First-principles data

Task: estimate the r²SCAN result for PbTa5Ge6 in Cmmm, No. 65.
Answer: formation energy 0.15 eV/atom

Q: What does PET-MAD-S 1.6+D3(BJ) (machine-learned potential) give for Bi4In4Se8TeS3 in Pm, No. 6?
A: The formation energy is -0.55 eV/atom.

Q: What does DFT-LDA give for C3H20N4S10 in Fmm2, No. 42 (remark: doubtful: it includes the strain energy of another functional's geometry)?
A: The formation energy is -0.37 eV/atom.

Q: What does SevenNet-l3i5 (machine-learned potential) give for RbKNaSb in P-6m2?
A: The formation energy is -0.44 eV/atom.

Task: estimate the MACE-MPA-0 (machine-learned potential) result for SrAuS2 in R-3m, No. 166 (remark: doubtful: the cell's symmetry or starting geometry may have kept it from a lower structure).
Answer: formation energy -0.88 eV/atom

Task: estimate the HSE result for ScSi2 in Cmcm, No. 63 (remark: doubtful: it includes the strain energy of another functional's geometry).
Answer: formation energy -0.52 eV/atom

Task: estimate the LAK result for Ca6TaSO7 in F-43m, No. 216 (remark: doubtful: it includes the strain energy of another functional's geometry).
Answer: formation energy -2.95 eV/atom

Task: estimate the r²SCAN-L result for InAl5P2As4 in Cm, No. 8.
Answer: formation energy -0.58 eV/atom

Q: What does GGA-PBEsol give for Pt2GeSi2 in P63/mmc?
A: The formation energy is -0.54 eV/atom.

Q: What does DFT-LDA give for Hg8S3Se4Te in P4/mmm, No. 123 (remark: doubtful: it includes the strain energy of another functional's geometry)?
A: The formation energy is -0.12 eV/atom.

Q: What does r²SCAN give for La4SiSbS2 in Imma, No. 74?
A: The formation energy is -1.79 eV/atom.

Task: estimate the WC result for Ba3SiS in Imma, No. 74 (remark: doubtful: it includes the strain energy of another functional's geometry).
Answer: formation energy -0.95 eV/atom

Q: What does DFT-LDA give for MnPd5 in Cmmm, No. 65 (remark: doubtful: it includes the strain energy of another functional's geometry)?
A: The formation energy is -0.06 eV/atom.

Task: estimate the HSE result for TiMnSe8 in P422, No. 89 (remark: doubtful: it includes the strain energy of another functional's geometry).
Answer: formation energy -0.20 eV/atom

Q: What does r²SCAN give for Ta2NbMo3 in I4/mmm, No. 139 (I4/mmm-type order, 56% pairs of dissimilar atoms)?
A: The formation energy is -0.18 eV/atom.

Task: estimate the r²SCAN+rVV10 result for HfSnMnN in Cmcm, No. 63.
Answer: formation energy -0.03 eV/atom